{"formula": "ordered Al0.5Ga0.5P", "sg": "P-4m2, tetragonal", "xc": "SCAN", "alloy formation enthalpy from the F-43m parent compounds GaP and AlP [meV per atom]": 2.578}